Calculated properties

## B2PN (P-4m2)
SevenNet-l3i5 (machine-learned potential) results
remark: doubtful: it relaxed to a cell whose proportions differ from the given one's by over 8%
elastic constant C44: 200.2 GPa
VRH Poisson's ratio: 0.244
empirical Vickers hardness estimate: 23.51 GPa

## W2AlN (P6_3/mmc)
PET-MAD-S 1.6 (machine-learned potential) results
elastic constant C44: 145.4 GPa

## ordered Hf0.6Zr0.4N (R-3m)
PET-OMat-S (machine-learned potential) results
elastic constant C44: 166.9 GPa
VRH Poisson's ratio: 0.266

## ZnSiN2 (P3m1)
PET-MAD-S 1.6 (machine-learned potential) results
elastic constant C44: 83.62 GPa

## NaLiTaNbO6 (R3)
MACE-MPA-0 (machine-learned potential) results
elastic constant C44: 47.56 GPa
maximum zone-centre vibrational frequency of the computational cell: 896.0 1/cm
energy of mixing ΔE_mix (reference states: NaLiNb2O6 and NaLiTa2O6, both in space group R3): -0.749 meV per atom
VRH Poisson's ratio: 0.259
longitudinal acoustic velocity (polycrystalline average): 5.560 km/s
isotropic aggregate V_S: 3.172 km/s

## Cd2HgS3 (P3m1)
PET-OMat-S (machine-learned potential) results
elastic constant C44: 15.44 GPa
VRH Poisson's ratio: 0.347
longitudinal acoustic velocity (polycrystalline average): 3.717 km/s
isotropic aggregate V_S: 1.800 km/s
Debye temperature Θ_D from the average sound velocity: 202.3 K

## Pd2Ni3 (I4/mmm)
MEAM (force field) results
elastic constant C44: 91.32 GPa

## In2GaAlSb4 (R3m)
MACE-MPA-0 (machine-learned potential) results
elastic constant C44: 17.44 GPa
VRH Poisson's ratio: 0.299
empirical Vickers hardness estimate: 3.087 GPa
longitudinal acoustic velocity (polycrystalline average): 3.728 km/s
isotropic aggregate V_S: 1.996 km/s
Debye temperature Θ_D from the average sound velocity: 207.1 K

## MnFeSe2 (P-3m1)
PET-OMat-S (machine-learned potential) results
elastic constant C44: 41.32 GPa
VRH Poisson's ratio: 0.316
longitudinal acoustic velocity (polycrystalline average): 4.902 km/s
isotropic aggregate V_S: 2.544 km/s
Debye temperature Θ_D from the average sound velocity: 335.1 K

## ordered InP0.5Sb0.5 (R3m)
PET-OMAD-S (machine-learned potential) results
elastic constant C44: 18.74 GPa
VRH Poisson's ratio: 0.312
empirical Vickers hardness estimate: 3.239 GPa
longitudinal acoustic velocity (polycrystalline average): 3.836 km/s
isotropic aggregate V_S: 2.005 km/s
Debye temperature Θ_D from the average sound velocity: 215.5 K

## Al2CS (R3m)
PET-OMAD-S (machine-learned potential) results
elastic constant C44: 47.02 GPa

## TiMoW2Fe8 (P3m1)
PET-OMat-S (machine-learned potential) results
elastic constant C44: 80.52 GPa
maximum zone-centre vibrational frequency of the computational cell: 372.4 1/cm
energy of mixing ΔE_mix (reference states: TiMo3Fe8 and TiW3Fe8, both in space group P3m1): -1.882 meV per atom

## Ti5NbN6 (P-3m1)
PET-OMat-S (machine-learned potential) results
elastic constant C44: 171.0 GPa
VRH Poisson's ratio: 0.277

## NaMo3S3 (P6_3/m)
SevenNet-0+D3(BJ) (machine-learned potential) results
elastic constant C44: 15.85 GPa

## ScSbSeTe2 (R3m)
PET-OMat-S+D3(BJ) (machine-learned potential) results
elastic constant C44: 19.00 GPa
VRH Poisson's ratio: 0.258

## CuCrAsBr (R3m)
PET-OMat-S (machine-learned potential) results
elastic constant C44: 16.58 GPa
VRH Poisson's ratio: 0.345
longitudinal acoustic velocity (polycrystalline average): 3.687 km/s
isotropic aggregate V_S: 1.792 km/s
Debye temperature Θ_D from the average sound velocity: 218.4 K

## Mn2Fe3Co3 (R-3m)
PET-OMat-S (machine-learned potential) results
elastic constant C44: 76.94 GPa
maximum zone-centre vibrational frequency of the computational cell: 308.3 1/cm
energy of mixing ΔE_mix (reference states: MnFe3 and MnCo3, both in space group R-3m): -42.84 meV per atom
VRH Poisson's ratio: 0.275
longitudinal acoustic velocity (polycrystalline average): 5.778 km/s
isotropic aggregate V_S: 3.220 km/s

## ordered Sn0.5Si0.5O2 (I4_1/amd)
SevenNet-0 (machine-learned potential) results
elastic constant C44: 83.33 GPa
VRH Poisson's ratio: 0.301
longitudinal acoustic velocity (polycrystalline average): 7.702 km/s
isotropic aggregate V_S: 4.110 km/s
Debye temperature Θ_D from the average sound velocity: 613.2 K

## ordered GeTe0.5Se0.5 (R3m)
PET-OMat-S (machine-learned potential) results
elastic constant C44: 25.07 GPa
VRH Poisson's ratio: 0.239
longitudinal acoustic velocity (polycrystalline average): 3.255 km/s
isotropic aggregate V_S: 1.907 km/s
Debye temperature Θ_D from the average sound velocity: 212.2 K

## NiCuAl3 (P-3m1)
SevenNet-l3i5 (machine-learned potential) results
elastic constant C44: 41.73 GPa
VRH Poisson's ratio: 0.343
longitudinal acoustic velocity (polycrystalline average): 6.370 km/s
isotropic aggregate V_S: 3.112 km/s
Debye temperature Θ_D from the average sound velocity: 428.9 K

## In3Al2NAs4 (R3m)
DFT-PBEsol results
remark: doubtful
elastic constant C44: 25.61 GPa
VRH Poisson's ratio: 0.304
empirical Vickers hardness estimate: 4.683 GPa
longitudinal acoustic velocity (polycrystalline average): 4.665 km/s
isotropic aggregate V_S: 2.474 km/s
Debye temperature Θ_D from the average sound velocity: 288.1 K

## InAlO3 (R32)
DFT-PBE results
elastic constant C44: 75.57 GPa
VRH Poisson's ratio: 0.304
longitudinal acoustic velocity (polycrystalline average): 7.200 km/s
isotropic aggregate V_S: 3.822 km/s
Debye temperature Θ_D from the average sound velocity: 573.4 K

## La2IrAgSb2 (R3m)
MACE-MPA-0 (machine-learned potential) results
elastic constant C44: 21.38 GPa
VRH Poisson's ratio: 0.338
longitudinal acoustic velocity (polycrystalline average): 3.457 km/s
isotropic aggregate V_S: 1.709 km/s
Debye temperature Θ_D from the average sound velocity: 188.4 K

## Ge3Sn3P2N6 (P-6)
PET-MAD-S 1.6 (machine-learned potential) results
elastic constant C44: 31.99 GPa
maximum zone-centre vibrational frequency of the computational cell: 812.2 1/cm